With HSEsol, we obtain for GePtZr (No. 216) a calculated VBM–CBM gap of 1.54 eV.

Calculations on Al5As2Sb3 (I-4m2) (+1.5% biaxial strain in the (001) plane, other dimensions held) with PBE+D3(BJ) yield a min. optical phonon freq. at Γ (imag. as negative) of 55.78 cm-1.